First-principles data

Compound & Case & Theory & Remark & Result \\
\hline
anatase-phase TiO$_{2}$ in which 2 Al and 1 Mo replace Ti atoms in a cell of 8 formula units & lowest arrangement found, stress-free, space group Cm, the ideal anatase cell's axes a ≤ b, single domain at 0 K and fixed strain & LDA & the same calculation in r2SCAN+rVV10 missed its lab check & mean static permittivity 29.9; static permittivity along a 32.1; static permittivity along b 34.6; static permittivity along c 22.9 \\
anatase-type TiO$_{2}$ containing 1 oxygen vacancy and 1 Ti-site Zn for every 12 formula units & lowest arrangement found, stress-free, space group Cm, the ideal anatase cell's axes a ≤ b, single domain at 0 K and fixed strain & r2SCAN+rVV10 with PBEsol's Born charges and ε∞ & this method missed its lab check & mean static permittivity 37.2; static permittivity along a 42.6; static permittivity along b 44.4; static permittivity along c 24.5 \\
tetragonal (P42/nmc) HfO2 with Sc on 3.12% of the cation sites and F on 1.56% of the anion sites & stress-free, one quasi-random Hf31ScO63F cell & PBEsol & the same calculation in r2SCAN+rVV10 missed its lab check; linear only in small fields; functionals disagree widely & mean static permittivity (at fixed strain) 108.1; lowest principal static permittivity (at fixed strain) 18.2; middle principal static permittivity (at fixed strain) 112.2; highest principal static permittivity (at fixed strain) 193.8 \\
Y,Nb-codoped polar orthorhombic ZrO$_{2}$ (Pca2₁) with 6.25% Y and 6.25% Nb on the cation sites & (001) film at -2% biaxial strain, one quasi-random Zr28Y2Nb2O64 cell & LDA & not checked against measurements & mean static permittivity (at fixed strain) 24.0; static permittivity normal to the film (at fixed strain) 26.0; mean optical permittivity 5.55; static permittivity along the long axis a (at fixed strain) 20.6; static permittivity along b (at fixed strain) 25.4; static permittivity along the polar axis c (at fixed strain) 26.0 \\